crystal  case  method  remark  A_iso(⁶⁹Ga) [MHz]  dipolar hyperfine coupling T(⁶⁹Ga) (A∥ = A_iso + 2T) [MHz]
wurtzite GaN  native Ga interstitial, charge +2, spin 1/2, about C3v symmetry, nucleus: Ga with 3 N at 1.94 to 1.95 Å and 6 Ga at 2.43 to 2.51 Å, part of the defect and with the most spin  DD-PBE0 on HSE06 geometries  the isotropic part lacks core polarization  3888  74.3